r2SCAN predicts that a neutral Co vacancy defect (next to 4 Co and 8 Cu) in tetragonal CoNiCu [No. 99] (54-atom cell) has a near-Fermi-level density of states (DOS, window half-width ≈ 0.4 eV) of 0.902 states/eV per atom, a spin polarization near the Fermi level of -65.11 %, a total spin moment m_s of the cell of 42.59 μB and a maximum atom-resolved spin moment of 2.003 μB.
r2SCAN+SOC predicts that Ti2Ni4CdGa [P4/mmm] has a near-Fermi-level density of states (DOS, window half-width ≈ 0.4 eV) of 0.932 states/eV per atom.
r2SCAN gives a Cd-for-Ag substitution in tetragonal Ca2AgAl7 [No. 115] (1 in 4) a near-Fermi-level density of states (DOS, window half-width ≈ 0.4 eV) of 0.227 states/eV per atom.
r2SCAN predicts that triclinic Sr3Pt4Ga7 [No. 2] has a near-Fermi-level density of states (DOS, window half-width ≈ 0.4 eV) of 0.397 states/eV per atom.
r2SCAN+rVV10 predicts that a neutral Pt vacancy defect (site 1 of 3) in tetragonal Ba2Pt4NiGe3 [No. 115] (30-atom cell) has a near-Fermi-level density of states (DOS, window half-width ≈ 0.4 eV) of 0.743 states/eV per atom.
PBEsol predicts that Au substituting for Ag in SrPtAgGa2 [Cmme] (1 in 6) has a near-Fermi-level density of states (DOS, window half-width ≈ 0.4 eV) of 0.517 states/eV per atom.
PBEsol predicts that a neutral Mo-on-Hf antisite in monoclinic HfTiMo2N2 [No. 6] (24-atom cell) has a near-Fermi-level density of states (DOS, window half-width ≈ 0.4 eV) of 0.519 states/eV per atom.
r2SCAN predicts that Sr2Ni3 [Cmce] has a near-Fermi-level density of states (DOS, window half-width ≈ 0.4 eV) of 0.774 states/eV per atom.
OFR2 gives a neutral O interstitial in monoclinic Hf3Pd4Ge2Si2 [No. 12] (33-atom cell) a near-Fermi-level density of states (DOS, window half-width ≈ 0.4 eV) of 0.333 states/eV per atom.
HSE06 predicts that a Br-for-O substitution (next to 1 Ir) in tetragonal Ba2IrO4 [No. 139] (1 in 20) has a near-Fermi-level density of states (DOS, window half-width ≈ 0.4 eV) of 0.261 states/eV per atom.
rVV10 gives I substituting for Se in 2H-TaSe2 [P63/mmc] (1 in 16) a near-Fermi-level density of states (DOS, window half-width ≈ 0.4 eV) of 0.579 states/eV per atom.
PBEsol gives a W-for-Au substitution in A15 Ti3Au (25% W) a near-Fermi-level density of states (DOS, window half-width ≈ 0.4 eV) of 1.257 states/eV per atom.